DFT results

1. hexagonal WSe₂(0001) on a rhombohedral Al₂O₃(0001) substrate: r2SCAN+rVV10 W_sep 0.472 J/m2, minimum distance across the interface d_min 2.83 Å, dipole-induced potential shift at the interface -0.379 eV
2. Fm-3m LuS(100) on I4/mmm MoSi2(110): r2SCAN+rVV10 W_sep 2.13 J/m2, minimum distance across the interface d_min 2.67 Å, contact potential -1.81 eV